Q: What does r2SCAN+rVV10 give for Ru replacing Fe (site 1 of 3) in Fe-Ga compound FeGa (R3̄m, #166) (site fraction 1/13) (remark: doubtful)?
A: The net μ_spin per cell is 30.55 μB.

Task: estimate the PBEsol result for Ba replacing Y in yttrium copper oxide YCuO₃ (Pnma, #62) (site fraction 1/8).
Answer: net μ_spin per cell 0.978 μB and maximum atom-resolved spin moment 0.110 μB

Task: estimate the r2SCAN+rVV10 result for P replacing O (next to 1 Fe and 3 Ti) in ferropseudobrookite (FeTi₂O₅) (site fraction 1/30).
Answer: net μ_spin per cell 25 μB and maximum atom-resolved spin moment 3.710 μB

Task: estimate the PBEsol result for a neutral N vacancy (site 1 of 6) in InAl2B3N6 (Cm) (36-atom cell) (remark: doubtful: the moment doesn't fit the electron count, so bands are partly filled on this k-mesh).
Answer: net μ_spin per cell 0.850 μB and maximum atom-resolved spin moment 0.073 μB

Task: estimate the PBEsol result for a neutral Mg vacancy (site 1 of 3) in magnesium cadmium zinc oxide Mg₃Cd₂Zn₂O₇ (Cm, #8) (42-atom supercell) (remark: doubtful: the moment doesn't fit the electron count, so bands are partly filled on this k-mesh).
Answer: net μ_spin per cell 1.81 μB and maximum atom-resolved spin moment 0.277 μB

Q: What does LDA give for a neutral Ag-on-Cu antisite in AgCu2BiF8 (I422) (24-atom cell)?
A: The net μ_spin per cell is 0.000 μB and the maximum atom-resolved spin moment is 0.000 μB.

Q: What does PBEsol+SOC give for a neutral Th vacancy in BaThP2O8 (C2/c) (48-atom cell)?
A: The net μ_spin per cell is 3.94 μB, the maximum atom-resolved spin moment is 0.424 μB and the magnitude of the largest atomic orbital magnetic moment is 0.008 μB.

Q: What does r2SCAN+rVV10 give for S substituting for O in Ba2Mn2As2O (C2/m) (1 in 4)?
A: The net μ_spin per cell is 0.000 μB and the maximum atom-resolved spin moment is 3.968 μB.

Q: What does rVV10 give for Na replacing Bi (site 2 of 2) in strontium bismuth oxide SrBi₂O₄ (C2/m, #12) (site fraction 1/8) (remark: doubtful: the moment doesn't fit the electron count, so bands are partly filled on this k-mesh)?
A: The net μ_spin per cell is 1.333 μB and the maximum atom-resolved spin moment is 0.745 μB.

Q: What does PBEsol give for Zn replacing Sc in thortveitite-type Sc₂Si₂O₇ (site fraction 1/6)?
A: The net μ_spin per cell is 0.999 μB and the maximum atom-resolved spin moment is 0.117 μB.

Task: estimate the LDA result for a neutral Cs interstitial in cesium copper selenide CsCuSe (Cmcm, #63) (36-atom supercell) (remark: doubtful).
Answer: net μ_spin per cell 0.000 μB and maximum atom-resolved spin moment 0.000 μB

Q: What does LDA give for Mn replacing Nb (3-fold site) in hexagonal perovskite Ba₅Nb₄O₁₅ (site fraction 1/4)?
A: The net μ_spin per cell is 2 μB and the maximum atom-resolved spin moment is 1.446 μB.

Task: estimate the PBEsol result for S replacing Cl (12-fold site) in barium strontium chloride Ba₂SrCl₆ (P6̄2m, #189) (5.56% S doping).
Answer: net μ_spin per cell 1 μB and maximum atom-resolved spin moment 0.707 μB

Task: estimate the PBEsol+SOC result for N replacing O (4-fold site) in BaTiAs₂O₈ (P3̄, #147) (site fraction 1/24).
Answer: net μ_spin per cell 1 μB, maximum atom-resolved spin moment 0.540 μB and magnitude of the largest atomic orbital magnetic moment 0.031 μB

Task: estimate the AM05 result for Sb replacing Po in NaLiPo (P4/nmm, #129) (site fraction 1/8) (remark: doubtful).
Answer: net μ_spin per cell 0.333 μB and maximum atom-resolved spin moment 0.078 μB

Q: What does r²SCAN give for N replacing O (site 1 of 3) in magnesium oxide MgO (Ibam, #72) (site fraction 1/24)?
A: The net μ_spin per cell is 1 μB and the maximum atom-resolved spin moment is 0.668 μB.

Q: What does r2SCAN+D3(BJ) give for Ge substituting for P in Y2VPO8 (I-4m2) (1 in 4)?
A: The net μ_spin per cell is 1 μB and the maximum atom-resolved spin moment is 0.151 μB.

Task: estimate the r2SCAN+D3(BJ) result for a neutral Cu vacancy in Cu₂PtC₆N₈H₆ (P3̄m1, #164) (69-atom supercell).
Answer: net μ_spin per cell 1 μB and maximum atom-resolved spin moment 0.193 μB

Task: estimate the PBEsol result for a neutral Bi vacancy in lithium scandium bismuth oxide LiSc₂BiO₆ (R3, #146) (40-atom supercell).
Answer: net μ_spin per cell 5 μB and maximum atom-resolved spin moment 0.593 μB

Q: What does optB88-vdW give for a neutral Cs vacancy in cesium gallium bromide CsGaBr₄ (Pnma, #62) (24-atom supercell) (remark: doubtful)?
A: The net μ_spin per cell is 0.427 μB and the maximum atom-resolved spin moment is 0.107 μB.

Task: estimate the r2SCAN+rVV10 result for Cr replacing Si in thortveitite-type Y₂Si₂O₇ (10% Cr doping).
Answer: net μ_spin per cell 2 μB and maximum atom-resolved spin moment 1.466 μB

Task: estimate the TASK result for Ti replacing Mo (site 1 of 2) in beta-MgMoO₄ (site fraction 1/4).
Answer: net μ_spin per cell 2 μB and maximum atom-resolved spin moment 0.724 μB

Task: estimate the PBEsol result for Cr replacing Cu in chalcopyrite CuBSe₂ (site fraction 1/8).
Answer: net μ_spin per cell 5.002 μB and maximum atom-resolved spin moment 3.796 μB

Task: estimate the PBEsol result for Cd replacing Cu in delafossite YCuO₂ (R3̄m, #166) (site fraction 1/7) (remark: doubtful).
Answer: net μ_spin per cell 0.482 μB and maximum atom-resolved spin moment 0.057 μB